Calculated properties

Q: What does r²SCAN+rVV10 give for Ba2MnTeSe2 (space group Pnma, no. 62)?
A: The mean Ba Bader volume is 28.2 Å^3, the mean Mn Bader volume is 15.1 Å^3, the mean Te Bader volume is 43.9 Å^3 and the mean Se Bader volume is 38.3 Å^3.

Q: What does r²SCAN+rVV10 give for Cs7SbH2Br2 (space group Imm2)?
A: The EFG V_zz (Sb) is 3.06 ×10²¹ V/m², the Sb-site field-gradient asymmetry parameter is 0.19, the unsigned quadrupole coupling constant (QCC) of Sb is 40.2 MHz, the highest Sb NQR frequency is 12.0 MHz, the EFG V_zz (H) is 0.094 ×10²¹ V/m² and the H-site field-gradient asymmetry parameter is 0.25.

Task: estimate the GW (G0W0@r²SCAN) result for Sr2V3O8 (space group C2/m, no. 12).
Answer: theoretical smallest direct band-gap energy E_g,dir 1.70 eV, theoretical E_g (with SOC) 1.61 eV, abs(E_VBM↑ − E_VBM↓) 2.51 eV, CBM splitting between the two spin channels 0.59 eV, quasiparticle weight at the valence band maximum 0.66 and quasiparticle renormalization factor Z at the CBM 0.68

Task: estimate the r2SCAN meta-GGA result for Sc20Si12C (space group P2/m, no. 10).
Answer: second-order elastic constant C44 84.1 GPa, second-order elastic constant C55 71.7 GPa, second-order elastic constant C66 72.2 GPa, second-order elastic constant C15 0.0 GPa, second-order elastic constant C25 0.9 GPa and second-order elastic constant C35 -0.2 GPa

Task: estimate the r2SCAN meta-GGA result for MgAu2Zn (space group P4/mmm).
Answer: Au 5d partial density of states at the Fermi level per eV per Au atom 0.048 and Zn 3d partial density of states at the Fermi level per eV per Zn atom 0.004

Task: estimate the r²SCAN+rVV10 result for CuScTe2 (space group P-42_1m, no. 113).
Answer: m_h* (ab plane) 0.41 m₀ and hole effective mass along the c axis 0.32 m₀

Q: What does r²SCAN+rVV10 give for K2AgNbS4 (space group Fddd, no. 70)?
A: The m*_DOS (electrons) is 1.8 m₀, the N_c at 300 K is 6.3e+19 cm^-3, the energy separation to the next conduction band is 0.01 eV, the hole effective mass is 1.4 m₀, the DOS effective mass m*_DOS (holes) is 2.5 m₀ and the N_v at 300 K is 1e+20 cm^-3.

Task: estimate the r²SCAN+rVV10 result for Cs2PuO2Br4 (space group C2/m).
Answer: effective mass of electrons 10.00 m₀